Calculated properties

Formula & Space group & Method & Remark & Formation energy per atom [eV atom⁻¹] & expt. \\
\hline
TaAu3 & Pm-3m & RPA@r²SCAN & - & 0.33 & - \\
Nb2Pt7 & C2/m, No. 12 & OFR2 & doubtful: it includes the strain energy of another functional's geometry & -0.34 & - \\
TaW2S6 & Cm, No. 8 & MACE-MPA-0 (machine-learned potential) & doubtful: it includes the strain energy of another functional's geometry & -0.88 & - \\
Sr3N2 & P-3m1 & PBEsol & - & -0.55 & Sr3N2 (phase not stated): formation enthalpy -382 kJ/mol (298 K) \\
Y2PdMn3Sn4 & P-4m2, No. 115 & HSE06 & - & -0.39 & - \\
HfSn3TeS7 & Pm, No. 6 & HSE06+D3(BJ) & doubtful: it includes the strain energy of another functional's geometry & -0.80 & - \\
SnHgS2 & P3m1, No. 156 & LDA & doubtful: it includes the strain energy of another functional's geometry & -0.28 & - \\
V4ZnC2As & P-6m2, No. 187 & r²SCAN-L & - & -0.49 & - \\
In3Ga2BSb6 & P3m1, No. 156 & r²SCAN+D4 & doubtful: it includes the strain energy of another functional's geometry & 0.02 & - \\
Hg5BeS3Se3 & P3m1 & N12 & - & -0.16 & - \\
SnGe3Te4 & Pmmm & LDA & doubtful: it includes the strain energy of another functional's geometry & -0.10 & - \\
Sc4VP5 & Immm, No. 71 & SevenNet-l3i5 (machine-learned potential) & - & -1.28 & - \\